DFT results

formula & symmetry & theory & result \\
\hline
monoclinic SrIrO3 & C2/c, no. 15 & r²SCAN & Fermi-level density of states g(E_F) in the presence of SOC 0.36 per eV per atom \\
monoclinic La4Pd2Sn5 & C2/m, no. 12 & r²SCAN & Fermi-level density of states g(E_F) in the presence of SOC 0.50 per eV per atom \\
La6Co13Sn & I4/mcm & r²SCAN & Fermi-level density of states g(E_F) in the presence of SOC 0.63 per eV per atom \\
monoclinic Ce6Am4O19 & Cm, no. 8 & r²SCAN & Fermi-level density of states g(E_F) in the presence of SOC 0.34 per eV per atom \\
cubic V6PtAl & Pm-3, no. 200 & r²SCAN & Fermi-level density of states g(E_F) in the presence of SOC 1.05 per eV per atom; atomisation energy per atom including spin-orbit effects 4.93 eV atom⁻¹ \\
Sr2Pt7 & R-3m & r²SCAN & Fermi-level density of states g(E_F) in the presence of SOC 0.45 per eV per atom \\
tetragonal RuPtAg & P4/nmm, no. 129 & r²SCAN & Fermi-level density of states g(E_F) in the presence of SOC 0.65 per eV per atom \\
L21 TmAu2In & - & r²SCAN & Fermi-level density of states g(E_F) in the presence of SOC 0.37 per eV per atom \\